Simulation summary

DFT (r2SCAN) gives Sn on Zn's site in zinc-blende ZnSe (F-43m) (charge +2, atom: Sn with 4 Se at 2.56 Å, part of the defect) a ground-state q_Bader(Sn) of 1.25 e.
DFT (r2SCAN) predicts that a Sn dopant on a N site (Sn_{N}) in Ti2CN (I41/amd) (an ordered alloy) has a q_Bader(Sn) of -0.53 e, a μ(Sn) of 0 μB, an Ω_rel of 20.9 Å³, a shortest Sn-Ti interatomic distance of 2.42 angstrom, a shortest Sn-C interatomic distance of 3.05 angstrom and a shortest Sn-N interatomic distance of 3.07 angstrom.
DFT (r2SCAN) predicts that an Sn atom inserted into amorphous Ni50Ta50 (relaxed from the largest voids, mean over sites) (remark: a learned potential made the glass) has a QB(Sn), relaxed site of -0.24 e, an atoms-in-molecules (AIM) volume of Sn at its stable site of 18.7 Å³, a magnetic moment of Sn at rest of 0 μB and a distance from Sn to its nearest neighbor at rest of 2.48 angstrom.
DFT (r2SCAN) gives a Sn dopant on a Mo site (Sn_{Mo}) in Mo2C (Pbcn) a q_Bader(Sn) of 0.73 e, a μ(Sn) of 0 μB, an Ω_rel of 4.7 Å³, a shortest Sn-C interatomic distance of 2.28 angstrom and a shortest Sn-Mo interatomic distance of 2.80 angstrom.
DFT (r2SCAN) predicts that Sn hopping between interstitial positions in MoP (P-6m2) has a Bader atomic charge of tin in the transition-state configuration of 0.26 e, a m_Sn at the TS of 0 μB, a defect relaxation volume in the saddle-point configuration of 28.3 Å³, a d_min(Sn-P) at the TS of 2.30 angstrom and a d_min(Sn-Mo) at the TS of 2.56 angstrom.
r2SCAN on r2SCAN+rVV10 geometries gives a Sn atom (bonded to 4 Cl, and to O of the surface) of intact adsorbed SnCl4 on hydroxylated (-111) surface of monoclinic HfO2 with 2.3 terminal and 2.3 bridging OH groups per nm² (coverage 0.76 per nm²) (remark: a bond of the surface opens) a ground-state partial charge on Sn from Bader analysis of 2.15 e, a q_Bader(Sn) with the core hole (hole charge included) of 2.32 e and a Bader electrons gained by the adsorbate upon core-hole creation (overestimates the charge transfer) of 0.27.
DFT (r2SCAN) gives Sn hopping between interstitial positions in ZrC (Fm-3m) a Bader charge of Sn in the lowest-energy configuration of -0.49 e, a local magnetic moment on Sn in the most stable configuration of 0 μB, a ΔV_rel (ground state) of 27.0 Å³, a minimum Sn-C distance in the ground state of 2.23 angstrom and a minimum Sn-Zr distance in the ground state of 2.60 angstrom.
DFT (r2SCAN) gives Sn migration by the interstitial mechanism in VN (P-6m2) a Bader charge of Sn in the lowest-energy configuration of 1.60 e, a local magnetic moment on Sn in the most stable configuration of 0.01 μB, a ΔV_rel (ground state) of 27.2 Å³, a minimum Sn-N distance in the ground state of 2.14 angstrom and a minimum Sn-V distance in the ground state of 2.48 angstrom.
r2SCAN on r2SCAN+rVV10 geometries gives a surface Sn atom (bonded to 5 O, and to F of the adsorbate; 1.4 Å below the adsorbate-free surface's top heavy atom) beside reacted MoF6 (split into F5Mo (on O and Sn) and F (on Sn)) on SnO2(110) (rutile, clean surface) (coverage 0.78 per nm²) (remark: other products may be lower) a ground-state partial charge on Sn from Bader analysis of 2.60 e and a q_Bader(Sn) with the core hole (hole charge included) of 2.92 e.
DFT (r2SCAN) gives a vacancy–F defect pair (V_{O}–F_{O}) in α-SnO (P4/nmm) (charge +1) a Sn Bader charge (mean of 2 atoms, 1.8 Å from defect centre) of 0.92 e, an O Bader charge (mean of 2 atoms, 2.9 Å from defect centre) of -1.31 e, an O Bader charge (mean of 2 atoms, 3.1 Å from defect centre) of -1.31 e, a q_Bader(Sn) at 3.3 Å from the defect centre (mean of 2 atoms, lower-valued of 2 distinct sets there) of 1.07 e, a Sn Bader charge averaged over 2 atoms of the type with the higher signed value among 2 types 3.3 Å from the defect center of 1.33 e and a net atomic charge from Bader analysis for one O atom 4.0 Å from the center of the defect of -1.31 e.